Formula & Symmetry & System & Theory & Remark & Result \\
\hline
Mo5Si3 & I4/mcm & V_Si, Si 4a site & RPBE + dilute-defect thermodynamics & not checked against measurements & effective energy of formation of the defect at low temperature, stoichiometric crystal 1.37 eV \\
gas-phase dissociative ionization e⁻ + RhCp(CO)(PMe3) → RhCp(PMe3) + CO⁺ + 2 e⁻ & - & - & B2GP-PLYP-D3(BJ)//ωB97X-D3(BJ) & not checked against measurements; a ground state's spin is unsure & thermochemical threshold at 0 K 17.07 eV \\
Si(111) with one H bonded to every outermost Si atom & - & etch step (*Si)SiF3 + H2O2(g) → *Si(OH) + SiF3(OH)(g) (H2O2 breaking the last Si-Si back bond; once the site has reacted with 2 HF), simulation cell with a 1.15 nm² cross-section parallel to the surface & rev-vdW-DF2//r²SCAN+rVV10 & not checked against measurements & pre-reaction adsorption energy, negative for a bound state -0.26 eV; reaction energy at infinite separation of both reactants and products -4.93 eV; reaction energy before product desorption, relative to the separated reactants -5.32 eV; E_des of the gaseous product 0.39 eV \\
InGaZnO4 quenched into the amorphous state at 3 K ps⁻¹ & - & In atom (neighbours O at 2.19, 2.20, 2.22, 2.24 and 2.32 Å; nearest metal Zn at 3.05 Å; 1.97 Å from the defect) with the most spin in its sphere at an O vacancy (charge +1; the missing O was bonded to 2 In and 1 Ga; nearest metals In at 2.0 Å, Ga at 2.0 Å, In at 2.1 Å, Ga at 3.3 Å and Zn at 3.5 Å) & HSE06 on r²SCAN geometries & not checked against measurements; a learned potential made the glass; it may ionize in a larger cell; this method's Ga and In couplings were 30 to 70% too small in two measured radicals; the isotropic part lacks core polarization; this form is never the stable one in HSE06 & isotropic ¹¹⁵In HFCC 3670 MHz; weakest principal hyperfine coupling to the indium-115 nucleus 3600 MHz; intermediate-magnitude principal value of the ¹¹⁵In hyperfine tensor 3604 MHz; ¹¹⁵In A-tensor principal value (largest by absolute value) 3807 MHz \\
α-cristobalite SiO2(101) with 4.9 single silanols per nm² & - & C atom (in a molecule with no bond to the surface; bonded to 3 H and C) of intact adsorbed BuSH, coverage 0.61 per nm² & PBEsol ΔSCF on r²SCAN+rVV10 geometries & not checked against measurements & core-level C 1s binding-energy shift (relative to C bonded to 3 H and C in gaseous BuSH) -0.76 eV \\
amorphous mixed oxide of indium, gallium and zinc in the atomic proportions 4:2:3 & - & In atom (neighbours O at 2.05, 2.13, 2.14 and 2.34 Å; H at 1.77 Å; nearest metal Ga at 3.16 Å; 1.77 Å from the defect) at an O vacancy holding two H (charge 0; as two H on metals; the missing O was bonded to 3 In; nearest metals In at 2.0 Å, In at 2.2 Å, In at 2.3 Å, Ga at 3.0 Å and Zn at 3.1 Å) & HSE06 ΔSCF on r²SCAN geometries & not checked against measurements; a learned potential made the glass & In 3d chemical shift in binding energy, referenced to the average of all In sites in the defect-free film 0.11 eV \\
gas-phase reaction Hf(N(CH3)2)3Cp + cyclo[OSiH2OSiH2] → Hf(OSiH2OSiH2N(CH3)2)(N(CH3)2)2Cp & - & second reactant: a molecular model of a siloxane ring of two Si; surface modeled: silica & r²SCAN-D4//ωB97X-D3(BJ) & not checked against measurements & 298 K enthalpy of the transition structure for elementary step 2 of 2 on the singlet PES relative to infinitely separated reactants -109.1 kJ mol⁻¹ \\
polar o-phase (Pca21) ZrO2 containing uncompensated O vacancies at a site concentration of 6.25% & - & Zr32O60 supercell, cell shape and volume relaxed to zero stress & r²SCAN+rVV10 & - & crystal density 5.989 g/cc; effective polar-mode frequency 317 cm^-1 \\
gaseous MoO(OMe)2⁺ & - & doublet, cation of: dimethoxooxomolybdenum & ωB97X-D3(BJ) & - & shortest center-to-ligand Mo-O distance 1.641 Å; longest center-to-ligand Mo–O distance 1.785 Å; smallest O–Mo–O valence angle 114 °; ∠(O–Mo–O)_max 120 ° \\
clean Mo(110) surface & - & reaction MoOF4 → MoOF3* + F* at a full inhibitor layer of butanethiol (bound by BuSH → C4H9S* + ½ H2; 5.9 per nm²), cell footprint 1.54 nm² & rev-vdW-DF2//r²SCAN+rVV10 & not checked against measurements; the inhibitors move aside, over an unknown barrier & reaction energy with the products still adsorbed, referenced to the separated reactants -1.07 eV \\
substitution of NH3 for H2O in aqueous [Zn(NH3)2(H2O)4]²⁺ to form [Zn(NH3)3(H2O)3]²⁺ & - & - & LC-ωPBE-D3(BJ)/SMD//B3LYP-D4 with no outer waters & the same calculation in ωB97M-V/SMD missed its lab check; the method's mean absolute error on like measurements is 8.8 log units & log10 of the association constant at 25 °C 5.1 \\
aqueous SiF3-OSi(OH)F2 + OH⁻ reaction (Si–O cleavage, SiO2 cluster model) & - & extra explicit waters: 3, etchant: 1 M, mechanism: associative & ωB97M-V/SMD//B3LYP-D4 & this method missed its lab check & electronic energy of the fourth transition state relative to the separated reactants (Si-O breaks and 3 H transfers) -123.8 kJ/mol; electronic energy change from the isolated reactants to the product complex -180.3 kJ mol⁻¹ \\
isolated TiO2(112) slab of 2 cation layers cleaved from bulk anatase (I41/amd) & - & without adsorbed species & LDA on r²SCAN+rVV10 geometries & not checked against measurements; the film left that phase as it relaxed, and what it became depends on the search & surface excess energy per unit area relative to the parent crystal, averaged over both sides 0.843 J m-2; magnitude of the vacuum potential step across the slab 0.00 eV \\
organosilicate glass (SiCOH) with one methyl group to three Si (modelled as Si30C10O55H30) & - & reaction Si-CH3 + H2O → Si-OH + CH4 of one molecule with one Si-CH3 bond, at one 1.83 Å bond picked for a low product, with the attacked Si bonded to 3 O and 1 C, and the leaving C to 3 H and 1 Si at angles of 109°, 112° and 113° to the bond, with the molecule beside it, before it reacts & r²SCAN+rVV10 & the glass is a bond-switching model & Si–C distance (attacked atom to leaving atom) 1.86 Å; d(Si–O) between the attacked atom and the O from the molecule 2.42 Å; internuclear distance r from the transferred H to the O of the attacking molecule 0.97 Å; r(leaving C···transferred H) 2.86 Å \\
amorphous HfO2 with 6.7×10¹⁴ OH/cm² & - & reaction O-H* + HfCl4 → O-HfCl3* + HCl at a full inhibitor layer of butylphosphonic acid (bound by BuPO3H2 + OH* → PC4H10O3* + H2O; 3.3 per nm²), less one molecule per cell,, surface cell area 1.19 nm², p = 10 Pa & transition-state theory on rev-vdW-DF2//r²SCAN+rVV10 & not checked against measurements; an unconfirmed saddle; one patch of a glass that a learned potential made; with estimated vibrations & log10 of the site-normalised net rate (s⁻¹) at 150 °C, parallel reactions not considered 4.2; log10 of the site-normalised net rate (s⁻¹) at 250 °C, parallel reactions not considered 4.1; log10 of the site-normalised net rate (s⁻¹) at 350 °C, parallel reactions not considered 4.1 \\
an adlayer of tmeda on Al/Ni-terminated NiAl(110) & - & 1.64 nm² cell, tmeda: tetramethylethylenediamine & optB88-vdW//rev-vdW-DF2 & not checked against measurements & integral adsorption energy per adsorbate at 0.6 nm⁻² (negative if bound) -1.66 eV; integral adsorption energy per adsorbate at 1.2 nm⁻² (negative if bound) -1.52 eV; integral adsorption energy per adsorbate at 1.8 nm⁻² (negative if bound) -1.30 eV; integral adsorption energy per adsorbate at 2.4 nm⁻² (negative if bound) -1.21 eV \\